First-principles data

Within hybrid DFT (HSE06), NaScMnCl6 (P312) is found to have a density of 2.443 g/cm³, a mean distance to the nearest neighbour of 2.545 Å, a lattice constant a of 6.490 Å, a lattice constant c of 6.252 Å and a mean distance from the Na site to its 6 nearest neighbours of 2.895 Å.
GaInAsSb (Pmm2) was studied in DFT (r2SCAN), where its density equals 5.512 g/cm³, its mean distance to the nearest neighbour equals 2.591 Å, its lattice constant a equals 4.301 Å, its lattice constant b equals 4.339 Å, its lattice constant c equals 6.154 Å and its mean distance from the In site to its 4 nearest neighbours equals 2.721 Å.
Within hybrid DFT (HSE06), Fr2PI5 (I4mm) is found to have a density of 4.500 g/cm³, a mean distance to the nearest neighbour of 3.045 Å, a lattice constant a of 8.741 Å, a lattice constant c of 10.74 Å and a mean distance from I to its nearest neighbour of 2.736 Å.
ZnSiAs2 (R3m) was studied in DFT (r2SCAN), where its density equals 4.638 g/cm³, its mean distance to the nearest neighbour equals 2.355 Å, its lattice constant a equals 3.956 Å, its lattice constant c equals 19.28 Å and its mean distance from the Si site to its 4 nearest neighbours equals 2.435 Å. Measurements on ZnSiAs2 (chalcopyrite, I-42d) find a density of 4.7 g/cm³.
Within DFT (r2SCAN), NbAl7 (Fm-3m) is found to have a density of 3.653 g/cm³, a mean distance to the nearest neighbour of 2.829 Å, a lattice constant a of 8.002 Å and a mean distance from the Nb site to its 12 nearest neighbours of 2.829 Å.
Within DFT (r2SCAN), SrCdZn2Sn (Imm2) is found to have a density of 6.329 g/cm³, a mean distance to the nearest neighbour of 2.807 Å, a lattice constant a of 4.434 Å, a lattice constant b of 4.488 Å, a lattice constant c of 11.85 Å and a mean distance from the Cd site to its 5 nearest neighbours of 2.817 Å.
VCu2Al (Fm-3m) was studied in DFT (r2SCAN), where its density equals 6.595 g/cm³, its mean distance to the nearest neighbour equals 2.559 Å, its lattice constant a equals 5.910 Å and its mean distance from the Cu site to its 8 nearest neighbours equals 2.559 Å.
Within DFT (r2SCAN), InAl3P2Sb2 (P-4m2) is found to have a density of 3.993 g/cm³, a mean distance to the nearest neighbour of 2.528 Å, a lattice constant a of 4.193 Å, a lattice constant c of 11.86 Å and a mean distance from the Al site to its 4 nearest neighbours of 2.569 Å.